[r2SCAN] Ag8Mn7PoF48 (P1) (remark: the magnetic order is undecided): largest atomic moment = 2.38 μB, lead of parallel spins over the best other order = 1 meV per magnetic atom
[r2SCAN] B20 manganese silicide: formation energy = -0.3 eV per atom; vs lab value: formation enthalpy -60.7 kJ/mol (298 K)